Computed values

DFT-r2SCAN run on Ba₃Al₄Ge₄ (Immm) finished: total magnetic moment per atom = 0.0 μB/atom
DFT-r2SCAN run on BeH₂S₂ (Fdd2) finished: total magnetic moment per atom = 0.0 μB/atom
DFT-r2SCAN run on BiPdI (P2₁3) finished: total magnetic moment per atom = 0.0 μB/atom
DFT-r2SCAN run on SrIn₆Bi (P4/mmm) finished: total magnetic moment per atom = 0.0 μB/atom
DFT-r2SCAN run on TaPt2Zn (I4/mmm) (remark: the magnetic order is undecided) finished: total magnetic moment per atom = 0.2 μB/atom
DFT-r2SCAN run on BiTaSe2 (P-6m2) finished: total magnetic moment per atom = 0.0 μB/atom
DFT-r2SCAN run on Ag₇Sn (Fm3̄m) finished: total magnetic moment per atom = 0.0 μB/atom
r2SCAN+rVV10 run on NiHfS₂ (P6₃mc) finished: total magnetic moment per atom = 0.0 μB/atom
r2SCAN+rVV10 run on CaHgSn (P6₃mc) finished: total magnetic moment per atom = 0.0 μB/atom
DFT-r2SCAN run on CsZn2InTe4 (Ama2) finished: total magnetic moment per atom = 0.0 μB/atom
DFT-r2SCAN run on CsHfF₅ (Pnma) finished: total magnetic moment per atom = 0.0 μB/atom
r2SCAN+rVV10 run on KAuS₂ (P4/mbm) finished: total magnetic moment per atom = 0.0 μB/atom
DFT-r2SCAN run on Sc₂Re₃Al (P6₃/mmc) finished: total magnetic moment per atom = 0.0 μB/atom
r2SCAN+rVV10 run on CsAuH2 (I4/mcm) finished: total magnetic moment per atom = 0.0 μB/atom
r2SCAN+rVV10 run on La₃Si₃Cl₂ (C2/m) finished: total magnetic moment per atom = 0.0 μB/atom
r2SCAN+rVV10 run on Cs₂PbCl₆ (Fm3̄m) finished: total magnetic moment per atom = 0.0 μB/atom